Computed values

According to optB86b-vdW, FeNiSe2 (space group P-3m1) has a density of states within about 0.2 eV of the Fermi level of 1.054 states/eV per atom and a mean Fermi velocity of 2.579 10⁵ m/s.

When CoFe (Pm-3m) is measured, the ordered moment is 2.9 μB (for Fe, ordered alloy, neutron diffraction and magnetometer). According to LDA (VWN), CoFe (space group Cmmm) has a density of states within about 0.2 eV of the Fermi level of 1.024 states/eV per atom, a mean Fermi velocity of 3.206 10⁵ m/s, a spin polarisation near the Fermi level of -61.03 % and a largest spin moment on one atom of 2.477 μB.

At the PBEsol level, iron (111) (space group Fm-3m) (t_film = 3.9 Å) shows a density of states within about 0.2 eV of the Fermi level of 1.699 states/eV per atom, a spin polarisation near the Fermi level of 39.68 % and a largest spin moment on one atom of 0.463 μB.

At the PBE level, N3Nb2RuW (100) (space group Imm2) (t_film = 10.5 Å) shows a density of states within about 0.2 eV of the Fermi level of 0.493 states/eV per atom.

According to PBE, a (10-10)-oriented film of tantalum hemicarbide (film thickness ~8 Å) has a density of states within about 0.2 eV of the Fermi level of 0.818 states/eV per atom.

At the PBEsol level, C2Hf3N3SiZr3 (010) (space group Cm) (t_film = 10.0 Å) shows a density of states within about 0.2 eV of the Fermi level of 0.372 states/eV per atom.

At the r²SCAN level, a (111)-oriented film of Cd3Nb (film thickness ~12 Å) shows a density of states within about 0.2 eV of the Fermi level of 0.976 states/eV per atom.

At the BLYP level, Ge2PdPt (010) (space group Pmc2_1) (t_film = 18.4 Å) shows a density of states within about 0.2 eV of the Fermi level of 0.420 states/eV per atom.

According to optB86b-vdW, body-centered cubic niobium (110) (t_film = 13.8 Å) has a density of states within about 0.2 eV of the Fermi level of 1.407 states/eV per atom.

According to r²SCAN, a two-dimensional crystal of titanium disulfide (space group P-3m1) (number of layers: 5) has a density of states within about 0.2 eV of the Fermi level of 0.084 states/eV per atom.

According to PBEsol, Cu2PS2Sc (100) (space group I4/mmm) (t_film = 7.3 Å) has a density of states within about 0.2 eV of the Fermi level of 0.741 states/eV per atom.

According to r²SCAN, Al2GeNi9 (0001) (space group P-3m1) (t_film = 6.1 Å) has a density of states within about 0.2 eV of the Fermi level of 0.824 states/eV per atom, a spin polarisation near the Fermi level of -51.03 % and a largest spin moment on one atom of 0.457 μB.

At the PBEsol level, face-centered cubic nickel (001) (t_film = 8.7 Å) shows a density of states within about 0.2 eV of the Fermi level of 1.692 states/eV per atom, a spin polarisation near the Fermi level of -78.94 % and a largest spin moment on one atom of 0.725 μB.

At the PBE level, Bh CoPt (11-20) (t_film = 6.7 Å) shows a density of states within about 0.2 eV of the Fermi level of 1.342 states/eV per atom, a spin polarisation near the Fermi level of -72.09 % and a largest spin moment on one atom of 2.037 μB.

According to PBE, CoGe2Ni (010) (space group Pmc2_1) (t_film = 6.0 Å) has a density of states within about 0.2 eV of the Fermi level of 0.479 states/eV per atom.

At the PBE level, the (010) surface of Nb6AsP5 (space group Imm2) (10.1 Å film) shows a density of states within about 0.2 eV of the Fermi level of 0.524 states/eV per atom.

According to PBEsol, the (100) surface of MgGaN (space group P4/nmm) (4.8 Å film) has a density of states within about 0.2 eV of the Fermi level of 0.151 states/eV per atom.

According to optB86b-vdW, the (010) surface of ZrTiN2 (space group Pmmn) (6.7 Å film) has a density of states within about 0.2 eV of the Fermi level of 0.399 states/eV per atom.

At the PBE level, a (111) film of PtIn2 (about 15 Å thick, with Al for the outermost In) shows a density of states within about 0.2 eV of the Fermi level of 0.406 states/eV per atom.

At the LDA level, Au3CuSn4 (100) (space group C2/m) (t_film = 5.4 Å) (remark: doubtful) shows a density of states within about 0.2 eV of the Fermi level of 0.464 states/eV per atom.

According to LDA, Cd2SSe (space group R-3m) (remark: doubtful) has a density of states within about 0.2 eV of the Fermi level of 0.153 states/eV per atom.

At the PBEsol level, the (010) surface of TiNbO4 (space group Cmmm) (13.6 Å film) shows a density of states within about 0.2 eV of the Fermi level of 0.596 states/eV per atom.

According to PBE, rocksalt scandium nitride (001) (t_film = 11.2 Å) has a density of states within about 0.2 eV of the Fermi level of 0.015 states/eV per atom.

At the WC level, a (11-20)-oriented film of aluminum diboride (approx. thickness 8 Å, W instead of the outermost Al) shows a density of states within about 0.2 eV of the Fermi level of 0.238 states/eV per atom.

At the LDA level, Co2Cu2Ni (space group Immm) shows a density of states within about 0.2 eV of the Fermi level of 0.954 states/eV per atom, a spin polarisation near the Fermi level of -57.23 % and a largest spin moment on one atom of 1.453 μB.

According to r²SCAN, B4Fe2Mo (001) (space group Immm) (t_film = 18.8 Å) has a density of states within about 0.2 eV of the Fermi level of 0.384 states/eV per atom, a spin polarisation near the Fermi level of -43.52 % and a largest spin moment on one atom of 2.128 μB.

At the PBE level, MoNi6Si6 (10-11) (space group P6/mmm) (t_film = 3.7 Å) shows a density of states within about 0.2 eV of the Fermi level of 0.600 states/eV per atom.

At the PBE level, CrHfN3Zr (110) (space group I4mm) (t_film = 9.0 Å) shows a density of states within about 0.2 eV of the Fermi level of 0.238 states/eV per atom, a spin polarisation near the Fermi level of -13.36 % and a largest spin moment on one atom of 2.830 μB.

According to PBE, As2CoNiSr (space group I-4m2) has a density of states within about 0.2 eV of the Fermi level of 0.848 states/eV per atom, a spin polarisation near the Fermi level of -19.02 % and a largest spin moment on one atom of 0.869 μB.

According to LDA, AgPbSn (space group Fmmm) has a density of states within about 0.2 eV of the Fermi level of 0.388 states/eV per atom.

At the vdW-DF level, PdSi2Ti (space group Pmn2_1) shows a density of states within about 0.2 eV of the Fermi level of 0.432 states/eV per atom.

According to PBE, the (100) surface of Hf2CN (space group C2/m) (4.9 Å film) has a density of states within about 0.2 eV of the Fermi level of 0.467 states/eV per atom.